Simulation summary

Task: estimate the scalar-relativistic MP2 result for the isolated neutral Cl–Ni diatomic system (lowest electronic state found, relative to the separated-atom limit) (remark: not checked against measurements).
Answer: pair potential V(r) at r = 0.2 Å 9028.9 eV, pair potential V(r) at r = 0.25 Å 5638.2 eV, pair potential V(r) at r = 0.3 Å 3668.3 eV, pair potential V(r) at r = 0.35 Å 2454.9 eV, pair potential V(r) at r = 0.4 Å 1703.3 eV and pair potential V(r) at r = 0.45 Å 1226.1 eV

Task: estimate the r2SCAN result for an O atom (of a hydroxyl; neighbours Zn at 2.04 Å (which has 4 O), In at 2.20 Å (6 O), Zn at 2.25 Å (4 O); H at 0.965 Å; 0.97 Å from the defect) at interstitial H (charge +1; as a hydroxyl; nearest metals Zn at 2.6 Å, In at 2.7 Å, Zn at 2.8 Å, In at 2.9 Å and In at 3.2 Å) in amorphous indium zinc oxide with an atomic In:Zn ratio of 5:1 (remark: not checked against measurements; a learned potential made the glass; without the cell's charged background, about 0.2 eV higher per unit of positive charge; with the core hole its sign may differ).
Answer: initial-state O 1s core-level binding energy shift relative to the O average in the defect-free film 1.35 eV and ΔE$_B$(O 1s, initial state) with respect to the same site in the defect-free cell 1.79 eV

Q: What does r²SCAN ΔSCF on r²SCAN+rVV10 geometries give for a surface Co atom (bonded to 7 Si, and to Co of the adsorbate; 0.7 Å below the adsorbate-free surface's top heavy atom) beside reacted Co(CO)3(NO) (split into C2CoNO3 (on Co and Si) and CO (on Co)) on clean Si-Co-Si trilayer-terminated CoSi$_2$(111) (at a coverage of 0.91/nm²) (remark: its lab check passed, but had no case like this; other products may be lower)?
A: The Co 2p3/2 chemical shift referenced to the substrate's own Co 2p3/2 line is -0.22 eV, the initial-state term of ΔE$_B$(Co 2p3/2) relative to the substrate line is -0.14 eV and the Co 2p3/2 XPS shift due to final-state effects, measured from the substrate's own peak is -0.08 eV.

Task: estimate the HSE06-D3(BJ)//r²SCAN+rVV10 result for the etch step (*Ge)(*Si)(*SiCl)GeCl + HCl(g) → (*Ge)(*Si)GeCl2 + *SiHCl (HCl breaking the Ge-Si dimer bond) on dimerized Si$_{0.5}$Ge$_{0.5}$(100)-(2×1) with all dimer atoms singly capped by chlorine (at the Ge that starts bonded to Cl at 2.16, Si at 2.41, Si at 2.47 and Ge at 2.44 Å, whose 2.47 Å bond breaks, 1.22 nm² cell) (remark: its k-points omit Γ, so the gap may be too wide; one random arrangement of the alloy).
Answer: calculated initial thin-slab band gap including surface states 1.89 eV, vacuum-aligned HOMO level of the starting slab -6.56 eV, vacuum-referenced lowest unoccupied eigenvalue of the slab prior to the step -4.67 eV, calculated thin-slab band gap including surface states at the transition state 1.60 eV and calculated gap between the highest occupied and lowest unoccupied levels of the thin slab with adsorbed products, including surface states 1.94 eV

Task: estimate the PBE0-D3(BJ)//ωB97X-D3(BJ) result for the gas-phase dissociative electron attachment e⁻ + Zn(tBu) → Zn + tBu⁻ (remark: not checked against measurements).
Answer: thermodynamic energy threshold E$_{thr}$ at 0 K 0.47 eV

Task: estimate the r²SCAN ΔSCF on r²SCAN+rVV10 geometries result for an N atom (in a molecule with no bond to the surface; bonded to 2 C and Si; accepting an H bond from O) of intact adsorbed SiMe3(NMe2) on SiO$_2$ (amorphous, 4.1 surface OH per nm²) (at a coverage of 0.69/nm²) (remark: not checked against measurements; one small patch, and a learned potential made the glass; the surface is metastable, as it has a lower form).
Answer: N 1s core-electron binding energy (CEBE) relative to that of N with 2 C and one Si as bonded neighbours in the free Me3SiNMe2 molecule 0.77 eV, ΔBE_initial(N 1s) vs. N bonded to 2 C and Si in SiMe3(NMe2)(g) 1.50 eV and final-state contribution to the N 1s core-level shift relative to N bonded to 2 C and Si in gas-phase SiMe3(NMe2) -0.73 eV

Task: estimate the RPBE//r²SCAN+rVV10 result for the reaction In* + 3 F* + H2(g) → In vacancy + InHF2(g) + HF(g) at a top In atom (originally bonded to 3 O and 3 F) on fluorinated (111) surface of cubic bixbyite In$_2$O$_3$, 3.4 F atoms/nm² (simulation cell with a 1.78 nm² cross-section parallel to the surface) (remark: r2SCAN+rVV10 missed its lab check on which materials etch).
Answer: energy of the overall reaction per atom removed 3.91 eV

Q: What does HISS give for O_i in a-In-Zn-O (In:Zn = 1:1) (site forming a peroxide in charge state 0, one O bonded to Zn (1.96 Å) and In (2.13 Å), the other to Zn (1.92 Å) and In (2.35 Å)) (remark: a learned potential made the glass; not checked against measurements, and a related check on crystals missed; a single hole may be bound too weakly; one site in one model; a lower form of another sort isn't counted)?
A: The trap depth E$_c$ − E$_t$ (0/-1) is 0.81 eV, the trap depth E$_c$ − E$_t$ (-1/-2) is 1.29 eV, the acceptor ionization energy (0/-1) is 1.94 eV and the trap level E$_t$ − E$_v$ (-1/-2) is 1.47 eV.

Q: What does PBEsol + dilute-defect thermodynamics give for ZrAl (Cmcm) (0.2 at.% excess Al) (remark: the same calculation in r2SCAN missed its lab check on diffusion in compounds; a lower path may exist)?
A: The Q$_{2V}$,eff (∥ a, 300 °C), E$_f$,2V + E$_m$,2V is 5.30 eV.

Task: estimate the RPBE//rev-vdW-DF2 result for OOH/Ir(111) (remark: the same calculation in rev-vdW-DF2 missed its lab check; some starts fell apart, so it may be short-lived).
Answer: E$_f$ (vs. H$_2$O(g), H$_2$(g)) 3.80 eV

Q: What does PBEsol give for the band of the bend of SiH bonded to three Si (6 modes per cell) at the reacting site before the step Si-H* + Si(nPr)Cl3 → Si-Si(nPr)Cl2* + HCl on Si(100)-(2×1)-H phase with all dimers doubly occupied as H–Si–Si–H (cell covering 1.2 square nanometres) (remark: not checked against measurements; rough, from few k-points)?
A: The per-cell infrared absorption intensity summed over x and y in the surface plane is 1700 km/mol.

Q: What does HSE06 on r²SCAN geometries give for an O atom (bonded to 3 In and 1 Zn; 3.14 Å from the defect) at interstitial H (charge +1; as a hydroxyl; nearest metals In at 2.4 Å, In at 2.7 Å, In at 2.8 Å, In at 2.9 Å and In at 3.3 Å) in amorphous In-Zn oxide (In:Zn = 2:1) (remark: such values missed their lab check; a learned potential made the glass)?
A: The oxygen-17 quadrupolar coupling C_Q is -3.51 MHz.

Q: What does r²SCAN ΔSCF on HSE06 geometries give for a Si atom (bonded to 3 O at 1.64 to 1.66 Å and 1 Si at 2.32 Å; 1.4 Å from the defect's centre; 4.1 Å into the amorphous SiO2 from the interface) at an O vacancy (charge 0; 5.3 Å into the amorphous SiO2 from the interface) in a stack of SiO$_2$ film on the Si(001) substrate (remark: atoms' shifts narrowly missed their lab check; one small model of the interface; the frozen core made Si's shifts 12% too large in test molecules; includes this model's interface dipole)?
A: The binding-energy shift of the Si 2p photoemission line from its mean position in the defect-free Si interior is 3.38 eV.

Task: estimate the ωB97M-V//ωB97X-D3(BJ) result for the gas-phase ion-pair formation e⁻ + TaF4(OtBu) → TaF3(OtBu)⁺ + F⁻ + e⁻ (remark: not checked against measurements).
Answer: thermodynamic energy threshold E$_{thr}$ at 0 K 9.07 eV

Task: estimate the PW6B95-D3(BJ)//ωB97X-D3(BJ) result for the reactant complex of the gas-phase reaction Al(CH3CH(CH3)O)(CH3)2 + Si(OH)2(OSiH3)2 → Al(OSi(OH)(OSiH3)2)(CH3)2 + CH3CH(CH3)OH (singlet; second reactant: a molecular model of a geminal silanol; surface modeled: silica) (remark: not checked against measurements).
Answer: enthalpy change from the free reactants at 298 K -106.6 kJ mol⁻¹

Q: What does ωB97X-D3(BJ) give for gaseous In(NCO)2 (name: bis(isocyanato)indium)?
A: The net atomic charge of indium in the Hirshfeld scheme is 0.69 e, the Hirshfeld charge on each isocyanato ligand is -0.35 e, the Hirshfeld ρ$_s$(In) is 0.71 and the Hirshfeld spin population on each isocyanato ligand is 0.15.